Calculated properties

monoclinic HfO2 (P2_1/c), Os atom occupying a Hf lattice site, total magnetic moment 1 μB for q = -1 and 0 μB for q = -2 by HISS (remark: the host also self-traps holes; such values missed their lab check) -> PL band width W(0 K) for hole capture by the -2 state 0.51 eV
*CH2NH2 → *CH2 + *NH2 on the Al-terminated (100) facet of RuAl by optB88-vdW//rev-vdW-DF2 (remark: the same calculation in rev-vdW-DF2 missed its lab check; a stray imaginary mode, so a lower structure may lie near) -> energy barrier for the surface reaction from the adsorbed initial state 1.30 eV
wurtzite BeO, As atom occupying an O lattice site by DD-RSH-CAM (remark: this method missed its lab check on levels) -> PL band width W(300 K) for hole capture by the -1 state 0.88 eV
the reaction MoCl2* → MoCl* + Cl* on Mo(110) precovered with 5.3 C per nm², 1.12 nm² cell by RPBE//rev-vdW-DF2 (remark: the layer has a lower arrangement that the search missed; the layer rearranges into a higher form than its reference, and a lower one may exist) -> change in transition-state energy from the clean surface, with both energies relative to the gas -0.70 eV
Ge, Na in an interstitial position, defect charge of +1 by HSE06 hybrid DFT -> Na–Ge distance to the 4 nearest Ge neighbors 2.60 Å, Na–Ge bond-stretching force constant (4 nearest Ge neighbours) 3.8 eV/Å², sodium–germanium separation for the 5th to 10th closest neighbouring germanium atoms 2.89 Å, Na–Ge stretching force constant for the 5th to 10th nearest Ge atoms 1.7 eV/Å²
H2O adsorbed on Si-terminated tetragonal MoSi2(112) by rev-vdW-DF2 (remark: this method missed its lab check on binding energies) -> Gibbs adsorption energy within the harmonic approximation at 200 °C and 10 Pa 0.64 eV, Gibbs adsorption energy within the harmonic approximation at 300 °C and 10 Pa 0.85 eV, Gibbs adsorption energy within the harmonic approximation at 400 °C and 10 Pa 1.06 eV
gaseous WH2Cl3, name: trichlorodihydridotungsten by PBE0-D3(BJ)//ωB97X-D3(BJ) (remark: not checked against measurements) -> negative-ion vertical detachment energy 3.13 eV
clean NiSi(010) surface (indexed in Pnma with b as the shortest axis), Si atom (in C3H9Si; bonded to 3 C, and to Si of the surface) of reacted SiMe3Cl (split into C3H9Si (on Si) and Cl (on Si)), surface concentration Γ = 0.89 nm⁻² by RPBE ΔSCF on r²SCAN+rVV10 geometries (remark: its lab check passed, but had no case like this; the thin slab distorts; the surface is metastable, as it has a lower form; other products may be lower) -> Si 2p3/2 core-level binding energy (CLBE, Fermi-level reference, aligned to one measured peak) 99.47 eV, Si 2p3/2 CLS relative to the substrate component -0.20 eV
Cu (111), bare, reaction EtOH → OEt* + H* (by O-H scission; EtOH = ethanol), in-plane cell area 0.88 nm², pressure of the gas 10 Pa by transition-state theory on optB88-vdW//r²SCAN+rVV10 (remark: r2SCAN+rVV10 missed its lab check on sticking probabilities) -> Arrhenius activation energy for reaction from the adsorbed state (250 °C) 1.04 eV, log10 of the first-order rate constant for reaction of the adsorbed species, in s⁻¹, at 250 °C 2.9, base-10 logarithm of the reverse rate coefficient in s⁻¹ at 250 °C 3.1, log10 γ (γ = reaction probability per collision) at 250 °C -8.8
gas-phase reaction [In(NMe2)]2 → 2 In(NMe2) by CCSD(T)//PBE0-D3(BJ) (remark: not checked against measurements) -> dissociation enthalpy ΔH at 298 K 120.2 kJ mol⁻¹
bare Si(100), with buckled dimers (p(2×2)), one impact of a neutral 50 eV Ar atom, incident at 75° from the normal, on a line that passes 0.90 Å from Si at the top and 1.96 Å from Si 0.7 Å below the top, slab at 0 K by RPBE on r²SCAN geometries (remark: not checked against measurements; one trajectory, not a mean; too near zero to tell its sign) -> E_final − E_initial (relaxed slab + outgoing species at rest vs. untouched slab + free projectile) 0.17 eV
polar orthorhombic (Pca21) HfO2 with Al on 6.25% of the cation sites and Nb on 6.25% of the cation sites, stress-free, one quasi-random Hf28Al2Nb2O64 cell by r²SCAN+rVV10 -> cell volume normalised by the number of cation sites 32.72 Å³, average polar anion displacement relative to the fluorite structure 0.259 Å
amorphous-phase ZrO2, one H2O molecule, min.-energy site, 1 cell, d(center–nearest atom) = 2.12 Å in pristine glass, min. contact d(H···O) = 1.31 Å by r²SCAN+rVV10 (remark: not checked against measurements; a learned potential made the glass; bonds of the glass change; for the intact gas, which may also react with the glass) -> solution energy E_sol (gas-phase reference, negative = bound) -1.02 eV, zero-point energy correction to the solution energy 0.08 eV
zincblende SiC, Ni atom occupying a Si lattice site, total magnetic moment 1 μB for q = +1 and 2 μB for q = 0 by HSE06 + one-dimensional multiphonon theory (remark: from an extrapolated curve; other routes probably dominate; such values missed their lab check badly, and real capture can be far faster) -> electron-capture cross section of the +1 charge state at 300 K, direct multiphonon process 5.1e-23 cm², electron-capture cross section of the +1 charge state at 150 K, direct multiphonon process 3.8e-23 cm², electron-capture cross section of the +1 charge state at 450 K, direct multiphonon process 1.4e-22 cm², nonradiative electron capture coefficient at 300 K, direct multiphonon emission, for a center initially in charge state +1 1.1e-15 cm³/s, thermal activation energy of σn near 300 K, electron capture at q = +1 0.04 eV
indium gallium zinc oxide (InGaZnO4) (P2/m), Zn-on-Ga antisite neighboring a Sn atom occupying an In lattice site, cation-ordered phase, lowest-total-energy configuration at each defect charge by HSEsol (remark: not checked against measurements) -> ΔV_rel (q = +1, EF = EV) 3.2 Å³, relaxation volume of the defect with charge +1, electron chemical potential at the CBM 6.9 Å³
Nb_W in free-standing monolayer WSi2N4 by r²SCAN+rVV10 with spin–orbit coupling (remark: a carrier spreads over the cell; such values missed their lab check) -> trap level Et − Ev (0/1−) 0.45 eV, trap depth Ec − Et (0/1−) 1.78 eV, (0/-1) transition level referenced to vacuum -4.76 eV
vacancy-compensated Co-doped Pca2₁ HfO2, Co on 3.12% of cation sites and vacancies on 1.56% of O sites, 0 GPa, one Hf31CoO63 quasirandom supercell, spatially uniform +P to −P switching, tetragonal pathway by HSE06 on r²SCAN+rVV10 geometries (remark: not checked against measurements) -> ferroelectric switching barrier 61.8 meV per formula unit
gas-phase oxidative addition of N2H4 to W(CO)5 to form W(NH2)2(CO)5 by PBE0-D3(BJ)//ωB97X-D3(BJ) (remark: the same calculation in ωB97M-V missed its lab check on transition metals' reaction enthalpies; a species has a lower, rearranged form) -> enthalpy change from reactants to products at 298 K -95.5 kJ mol⁻¹
wurtzite AlN (P63mc), vacancy of N, in its lowest form at each charge by DD-r²SCAN (remark: not checked against measurements) -> ΔV_rel (q = +1, EF = EV) -0.4 Å³, relaxation volume of the defect with charge +1, electron chemical potential at the CBM 6.7 Å³, biaxial strain coefficient of the formation energy ((001) plane, tensile strain positive) in charge state +1, Fermi energy at the valence-band maximum 102 meV/%, strain derivative of the defect formation energy under uniaxial tension along [100], charge state +1, Fermi level at the VBM 36 meV/%
F in place of one Al atom in the top plane of the Al-terminated θ-CuAl2(001) surface, F relaxes off the site by RPBE on rescaled rev-vdW-DF2 geometries (remark: the same calculation in rev-vdW-DF2 missed its lab check on pure metals; metastable, as the impurity lies lower away from the site) -> E_sub (F from HF(g) − ½H2(g), Al to Al(s)) -1.16 eV, energy of segregation from the corresponding site 4.7 Å deep to this site (negative if favorable) -1.74 eV
elementary step AlHCl2* + * → AlCl2* + H* on Rh(111) by harmonic transition-state theory on rev-vdW-DF2 (remark: this method missed its lab check on barriers) -> log10 of the reverse rate coefficient in s⁻¹ per surface site at 300 °C, for unit coverages of the reacting species 12.7, log10 of the probability of reaction per surface impingement from the gas at 300 °C 0.0
gas-phase reaction SnMe3(NMe2) → SnHMe3 + MeN=CH2 by CCSD(T)//PBE0-D3(BJ) (remark: not checked against measurements) -> reaction enthalpy change, ΔH_rxn (298 K) 90.6 kJ mol⁻¹
gaseous CoOI, name: iodooxocobalt by ωB97X-D3(BJ) -> Hirshfeld atomic charge of Co 0.50 e, Hirshfeld atomic charge of O -0.28 e, Hirshfeld atomic charge of I -0.21 e, Hirshfeld spin density on Co 2.87, Hirshfeld spin density on O 1.02, Hirshfeld spin density on I 0.11
gaseous RuO, name: ruthenium monoxide by r²SCAN-D4//ωB97X-D3(BJ) -> IP_vert 8.79 eV
the gas-phase reaction Cu(hfac)(cod) → Cu(cod) + hfac, cod: 1,5-cyclooctadiene, hfac: hexafluoroacetylacetonate by PBE0-D3(BJ) (remark: not checked against measurements) -> molar enthalpy of reaction at 298 K 490.0 kJ mol⁻¹, entropy change of the reaction at 298 K and 1 bar 229 J/(mol K)
La in place of Zr at the 180° domain wall on (100) in polar orthorhombic (Pca21) ZrO2, with the tetragonal pattern reversed and the polar layers in register, charge -1, defect at (0, 0, 0) of the non-polar parent's cell, one defect per 51 Å² of wall, wall moving with oxygen crossing the cation plane by r²SCAN on r²SCAN+rVV10 geometries (remark: not checked against measurements) -> domain-wall propagation barrier in the absence of the defect, at equal wall area 0.071 eV
Ru(0001)-p(2×2)-O (θ = 1/4, hcp sites), Mo atom (bonded to 2 O and 2 Cl, and to O of the surface) of intact adsorbed MoO2Cl2, surface concentration Γ = 0.99 nm⁻² by r²SCAN ΔSCF on r²SCAN+rVV10 geometries (remark: its lab check passed, but had no case like this; its calibration, in a metal, may not carry over; at best metastable, as a reacted form is lower; about the mean of a spin-split line; less sure for a transition metal in a compound) -> Mo 3d5/2 core-level binding energy (CLBE, Fermi-level reference, aligned to one measured peak) 229.53 eV
V_N defect in the interface region of Al2O3 on Al0.25Ga0.75N(0001), Al2O3 on Ga-face Al0.25Ga0.75N(0001), interface 1, 1.5 Å deep in the Al0.25Ga0.75N, 1 Al + 3 Ga neighbours by HSE06 hybrid DFT (remark: one site in one model; the defect moves or rebonds away from this site) -> M_tot (spin) for charge state +2 1 μ_B, shortest Al–Ga separation across the vacancy, charge state +2 3.29 Å, largest Hirshfeld-projected spin on any one atom, an Ga atom, charge state +2 0.41 μ_B
pristine (100) face of TiN, ordered monolayer of the alkyne C10H18 (R-C≡CH → RCC* + ½ H2, R = octyl), 3.74 molecules per square nanometre, with 1 in the computational cell by BEEF-vdW on rev-vdW-DF2 geometries (remark: not checked against measurements) -> ΔE_rxn per molecule (vs uncoated surface + gas, negative if favourable) -0.78 eV, bare-surface work function Φ0 3.15 eV
gas-phase reaction between PtF6 and atomic H yielding PtF5 and HF by abstraction by ωB97X-D3(BJ) -> reaction entropy ΔSr (298 K, 1 bar) 60.7 J/(mol K), ZPE contribution to the enthalpy of reaction 15.6 kJ mol⁻¹
hafnium silicide (HfSi2) (Cmcm), Hf substituting for Si in an off-center position, 4c Si position, closest atom Si at 2.39 Å by r²SCAN + defect scattering theory (remark: not checked against measurements) -> direction-averaged residual resistivity per atomic percent in the dilute limit 30.8 μΩ cm per at.%, dρ_0,a/dc (c → 0) 22.5 μΩ cm per at.%, dilute-limit defect resistivity per at.% for current along b 50.6 μΩ cm per at.%, Δρ0,c per at.% in the dilute limit 19.2 μΩ cm per at.%
amorphous SiOₓ with x = 1.5 (modelled as Si44O66), one H2 molecule, at one cell's lowest site, centred 2.98 Å from the nearest atom of the undisturbed glass, closest contact H to O 2.61 Å by r²SCAN on r²SCAN+rVV10 geometries (remark: not checked against measurements; the glass is a bond-switching model) -> solution energy E_sol (gas-phase reference, negative = bound) -0.05 eV